Calculated properties

Crystal, Case, Functional, Remark, Result
clean W(110) single-crystal surface, "ordered monolayer of the phosphonic acid C8H19O3P (R-PO(OH)2 → RPO3* + H2, R = octyl), coverage 4.04 molecules nm⁻², 2 per surface cell", BEEF-vdW on rev-vdW-DF2 geometries, not checked against measurements, "ΔE_rxn per molecule (vs uncoated surface + gas, negative if favourable) -3.48 eV; work function of the surface without the monolayer 5.07 eV"
(1̄11) face of bare monoclinic HfO₂, "ordered monolayer of the amine C12H27N (R-NH2 → RNH2*, R = dodecyl), coverage 4.58 molecules nm⁻², 2 per surface cell", optB88-vdW on rev-vdW-DF2 geometries, not checked against measurements, "ΔE_rxn per molecule (vs uncoated surface + gas, negative if favourable) -2.40 eV"
clean Cu(111) single-crystal surface, "ordered monolayer of the thiol C12H23F3S (R-SH → RS* + ½ H2, R = 12,12,12-trifluorododecyl), coverage 4.55 molecules nm⁻², 1 per surface cell", r2SCAN+rVV10 on rev-vdW-DF2 geometries, not checked against measurements; without the metal adatoms that real thiolates bind, "ΔE_rxn per molecule (vs uncoated surface + gas, negative if favourable) -2.36 eV"
α-cristobalite SiO₂(101) slab with a single-silanol surface coverage of 4.9 per nm², "ordered monolayer of the aminosilane C16H34F3NSi (O-H* + R-SiMe2(NMe2) → O-SiMe2R* + HNMe2, R = 12,12,12-trifluorododecyl), coverage 2.45 molecules nm⁻², 2 per surface cell", r2SCAN+rVV10 on rev-vdW-DF2 geometries, not checked against measurements, "ΔE_rxn per molecule (vs uncoated surface + gas, negative if favourable) -1.72 eV"
bare anatase TiO2(101), "ordered monolayer of the carboxylic acid C5H10O2 (R-COOH → RCOO* + H*, R = butyl, H* on a surface anion), 5.17 molecules per nm², 2 per cell", optB88-vdW on rev-vdW-DF2 geometries, "not checked against measurements; protons moved, so the layer isn't quite the equation's product", "ΔE_rxn per molecule (vs uncoated surface + gas, negative if favourable) -1.73 eV"
(1̄11) face of bare monoclinic ZrO₂, "ordered monolayer of the carboxylic acid C19H38O2 (R-COOH → RCOO* + H*, R = octadecyl, H* on a surface anion), coverage 2.25 molecules nm⁻², 1 per surface cell", rev-vdW-DF2, not checked against measurements, "ΔE_rxn per molecule (vs uncoated surface + gas, negative if favourable) -3.70 eV; area-normalized reaction energy with respect to the uncoated substrate and the vapor (negative values favorable) -8.3 eV/nm²"
bare (0001)-oriented α-Al₂O₃ substrate, "ordered monolayer of the carboxylic acid C9H18O2 (R-COOH → RCOO* + H*, R = octyl, H* on a surface anion), coverage 5.11 molecules nm⁻², 1 per surface cell", BEEF-vdW on rev-vdW-DF2 geometries, not checked against measurements, "ΔE_rxn per molecule (vs uncoated surface + gas, negative if favourable) -2.38 eV"
(001) face of bare monoclinic WO₃, "ordered monolayer of the thiol C12H23F3S (R-SH → RS* + H*, R = 12,12,12-trifluorododecyl, H* on a surface anion), coverage 3.69 molecules nm⁻², 2 per surface cell", rev-vdW-DF2, "not checked against measurements; protons moved, so the layer isn't quite the equation's product", "ΔE_rxn per molecule (vs uncoated surface + gas, negative if favourable) -1.87 eV; area-normalized reaction energy with respect to the uncoated substrate and the vapor (negative values favorable) -6.9 eV/nm²"
bare Co(0001), "ordered monolayer of the sulfonic acid C18H38O3S (R-SO3H → RSO3* + ½ H2, R = octadecyl), 3.17 molecules per nm², 1 per cell", r2SCAN+rVV10 on rev-vdW-DF2 geometries, not checked against measurements, "ΔE_rxn per molecule (vs uncoated surface + gas, negative if favourable) -2.79 eV; work function of the surface without the monolayer 5.12 eV"
clean Ru(0001) single-crystal surface, "ordered monolayer of the carboxylic acid C9H18O2 (R-COOH → RCOO* + ½ H2, R = octyl), coverage 4.54 molecules nm⁻², 2 per surface cell", BEEF-vdW on rev-vdW-DF2 geometries, not checked against measurements, "ΔE_rxn per molecule (vs uncoated surface + gas, negative if favourable) -1.47 eV; work function of the surface without the monolayer 5.23 eV"
clean TiN(100), "ordered monolayer of the carboxylic acid C13H10O2 (R-COOH → RCOO* + ½ H2, R = biphenyl-4-yl), coverage 4.48 molecules nm⁻², 2 per surface cell", rev-vdW-DF2, not checked against measurements, "ΔE_rxn per molecule (vs uncoated surface + gas, negative if favourable) -2.95 eV; area-normalized reaction energy with respect to the uncoated substrate and the vapor (negative values favorable) -13.2 eV/nm²; work function of the surface without the monolayer 3.19 eV"
clean Mo(110) single-crystal surface, "ordered monolayer of the thiol C4H10S (R-SH → RS* + ½ H2, R = butyl), coverage 4.77 molecules nm⁻², 1 per surface cell", r2SCAN+rVV10 on rev-vdW-DF2 geometries, not checked against measurements, "ΔE_rxn per molecule (vs uncoated surface + gas, negative if favourable) -2.87 eV; work function of the surface without the monolayer 4.76 eV"
clean Ta(110) single-crystal surface, "ordered monolayer of the thiol C2H6S (R-SH → RS* + ½ H2, R = ethyl), coverage 4.35 molecules nm⁻², 1 per surface cell", optB88-vdW on rev-vdW-DF2 geometries, not checked against measurements, "ΔE_rxn per molecule (vs uncoated surface + gas, negative if favourable) -2.84 eV"